Simulation summary

| formula | symmetry | system | theory | remark | result |
|---|---|---|---|---|---|
| TaBi₂NaO₆ | R3, rhombohedral | W-for-Ta substitution, 1-in-4 replacement | BEEF-vdW | - | net spin moment of the cell 0.998 μB; largest spin moment on one atom 0.611 μB |
| HfMnSb₂ | P3̄m1, trigonal | - | r2SCAN meta-GGA | doubtful: it includes the strain energy of another functional's geometry | energy of formation -0.4 eV per atom |
| monoclinic zinc tungsten oxide | - | Br-for-O substitution (3-fold site), 1-in-16 replacement | HSE06 hybrid DFT | - | mean distance from the doped site to its 3 nearest neighbours 2.758 Å; change in volume per atom 23.95 % |
| Nb2Pd | Fmmm | Mo substituting for Nb, 1 in 18 | r2SCAN meta-GGA | - | substitution energy 0.2 eV |
| ZnHgSe₂(0 1 0) | Cm, monoclinic | 6.2 Å thick film | DFT (PBEsol) | - | surface energy 0.3 J/m² |
| Fe₅Cr₄ | I4/mmm, tetragonal | Co-for-Cr substitution, 1-in-12 replacement | SOGGA11 | - | density of states within about 0.4 eV of the Fermi level 1.118 states/eV per atom; spin polarisation near the Fermi level 8.58 %; net spin moment of the cell 31.67 μB; largest spin moment on one atom 2.184 μB |
| Mo₄W₃ | I4/mmm, tetragonal | neutral vacancy on the Mo sublattice (site 2 of 2), Mo-rich limit, 35-atom supercell | SevenNet-0 (machine-learned potential) | - | defect formation energy 2.3 eV |
| thallium(I) orthoborate | P6₃/m, hexagonal | - | DD-PBE0 | - | calculated widest gap near the Fermi level 2.288 eV; calculated gap between filled and empty levels 2.288 eV |